- gas-phase dissociative ionization e⁻ + SiMeEt → SiEt + CH3⁺ + 2 e⁻: PBE0-D3(BJ)//ωB97X-D3(BJ) (remark: not checked against measurements) 0 K thermochemical threshold energy 13.06 eV